DFT results

cubic CrLiCsO₄ (space group No. 216)
functional: hybrid DFT (HSE06)
computed least direct gap: 4.45 eV

monoclinic BiTeO₃I (space group No. 14)
functional: hybrid DFT (HSE06)
computed band gap: 3.30 eV

weberite-type TaLa₃O₇ (space group No. 63)
functional: MPB, on r2SCAN with the gap of HSE06
shortest wavelength at which a waveguide's dispersion is anomalous: 583 nm

triclinic GaSe₂ (space group No. 2)
functional: r2SCAN+D4
bulk modulus: 22 GPa

cubic Nb₃HfC₄ (space group No. 221)
functional: DFT (r2SCAN)
volume: 11.5 Å³ per atom

Sr2Ni3Ge5 (space group Ibam), (010) surface, no spin
functional: DFT (r2SCAN)
work function: 3.67 eV

monoclinic MoYN₂ (101) (space group No. 12)
functional: DFT (r2SCAN)
work function: 2.30 eV

AlB2-type MgB₂ (10-11) (space group No. 191)
functional: DFT-PBEsol
work function: 3.66 eV

monoclinic Sc₅GeTe₅ (space group No. 12)
functional: r2SCAN+rVV10, from the optical spectrum
plasma energy of the free electrons: 2.56 eV

orthorhombic ZnBa₂As₂ (space group No. 72)
functional: perturbation theory (r2SCAN)
electronic permittivity, as AMSET was given it: 9.0

tetragonal Pd₄CaP₂ (space group No. 136)
functional: isotropic Eliashberg theory in r2SCAN
superconducting temperature by isotropic Eliashberg theory: 1.5 K

monoclinic La₂OC₂N₄ (space group No. 15)
functional: DFT (r2SCAN)
lattice thermal conductivity along a at 300 K by the Boltzmann equation in r2SCAN: 3.38 W/(m K)
lattice thermal conductivity along b at 300 K by the Boltzmann equation in r2SCAN: 3.47 W/(m K)
lattice thermal conductivity along c at 300 K by the Boltzmann equation in r2SCAN: 3.74 W/(m K)
free path beyond which half of the heat is carried at 300 K by the Boltzmann equation in r2SCAN: 31.9 nm
mean lattice thermal conductivity with one isotope of each element at 300 K by the Boltzmann equation in r2SCAN: 3.53 W/(m K)
share of the heat-carrying phonons' scattering that is by four-phonon collisions at 300 K by the Boltzmann equation in r2SCAN: 8.2 %